Computed values

* Sc3Sn [P63/mmc]: DFT (PBEsol) volume 22.0 Å³/atom
* MgHfIrTl intermetallic [F-43m]: HSE06 hybrid DFT formation energy -0.34 eV/atom